SrTe3O8 in C2/c by r2SCAN, quasi-harmonic to first order -> mean linear thermal expansion coefficient at 300 K from r2SCAN 11.0 ×10⁻⁶ K⁻¹, mean α_L (r²SCAN, 300–1000 K) 11.7 ×10⁻⁶ K⁻¹, r2SCAN Grüneisen parameter γ at 300 K 0.65, r2SCAN thermal pressure coefficient at 300 K 1.42 MPa/K, r2SCAN lattice thermal expansion coefficient (1/a)(da/dT) at 300 K 13.2 ×10⁻⁶ K⁻¹, coefficient of thermal expansion α_b in the b direction at 300 K calculated with r2SCAN 11.5 ×10⁻⁶ K⁻¹
Ca7Tl2AlO2 in No. 38 by r2SCAN, from the optical spectrum -> free-carrier plasma energy 2.38 eV
AuGaTe2 in No. 72 by r2SCAN -> magnetic moment 0.00 μB/atom
Tb5S7 in C2/m by r2SCAN+rVV10 -> ΔH_f -2.43 eV per atom
YWC2 (101) in No. 62 by r2SCAN -> E_vac − E_F 2.70 eV
Cs6PbSe4 in No. 186 by r2SCAN, of the electrons alone, at long wavelengths -> birefringence δ 0.017, RI 2.038
Sr3UO6 (tristrontium uranate) in No. 14 by r2SCAN -> density 6.13 g/cm³, energy above the convex hull of competing phases 6 meV per atom, atomization energy per atom 6.14 eV per atom
MgRhSb in No. 216 by r2SCAN, from the Fermi surface -> direction-averaged plasma frequency 6.72 eV
ScTeS in No. 63 by r2SCAN+rVV10 -> electronic density of states at the Fermi level N(E_F) 0.248 per eV per atom
Y3As2Te in No. 12 by r2SCAN -> calculated bandgap 0.00 eV
Dy2MgTiO6 in P21/c by HSE06 (remark: 4f levels left out) -> calculated bandgap 5.06 eV
TiOF in Pmn21 by rev-vdW-DF2 -> ΔH_f -3.18 eV per atom
Hf2Au in No. 139 by r2SCAN, harmonic -> single-axis r.m.s. atomic displacement √⟨u²⟩ of Au at T = 298 K (r2SCAN meta-GGA) 0.112 Å
Ho3TlN in No. 221 by r2SCAN (remark: 4f moments left out) -> magnetic moment 0.00 μB/atom
stannite Cu2HgGeTe4 in No. 121 by r2SCAN -> magnetic moment 0.00 μB/atom
InAl7As8 in No. 216 by phonons at Γ and the response to a field (r2SCAN) -> static dielectric constant used in AMSET 10.7, effective polar optical phonon energy 44 meV
Mg2GaPN4 (110) in No. 31 by r2SCAN -> surface energy per unit area 1.48 J m-2
MgZrN2 in No. 141, temperature: 300, mass of: Mg, mass: 91.2 by Boltzmann equation in r2SCAN, with Mg's mass set to 91.2 -> average lattice thermal conductivity at 300 K (BTE, r2SCAN) with the atomic mass of one element changed 10.31 W m-1 K-1, lattice thermal conductivity along the most conductive direction at 300 K (BTE, r2SCAN, atomic mass of one element changed) 11.32 W m-1 K-1, lowest directional κ_L at 300 K (r2SCAN, phonon BTE, mass of one element altered) 8.31 W m-1 K-1, κ_L,max/κ_L,min at 300 K (r²SCAN, BTE, mass of one element modified) 1.36, mean phonon thermal conductivity of the isotopically pure crystal at 300 K from the Boltzmann transport equation in r2SCAN, with the mass of one element altered 10.79 W m-1 K-1, r²SCAN BTE mode-averaged phonon linewidth normalized by frequency at 300 K with mass substitution on one element 1.80 %
CsEr2Cu3Se5 in No. 63 by HSE06 (remark: 4f levels left out) -> calculated min. direct gap 2.23 eV, calculated band gap in the presence of spin-orbit coupling 2.06 eV
Cu2CdGeTe3Se in No. 8 by HSE06 -> average volume per atom 27.4 Å³ per atom
Hf2N in Pnnm, (110) surface by r2SCAN -> surface energy per unit area 2.40 J m-2
CaGa2O4 (calcium gallate) in No. 33 by r2SCANh -> calculated min. direct gap 4.69 eV, calculated band gap in the presence of spin-orbit coupling 4.69 eV, density 4.46 g/cm³, energy above the convex hull of competing phases -2 meV per atom
La8Sn5Te in I-4 by r2SCAN -> density 6.44 g/cm³, energy above the convex hull of competing phases 16 meV per atom, atomization energy per atom 4.60 eV per atom, electronic density of states at the Fermi level N(E_F) 0.70 per eV per atom
Th3Cd2C in Cmmm by r2SCAN -> density 10.11 g/cm³, energy above the convex hull of competing phases 14 meV per atom, atomization energy per atom 4.88 eV per atom, electronic density of states at the Fermi level N(E_F) 0.63 per eV per atom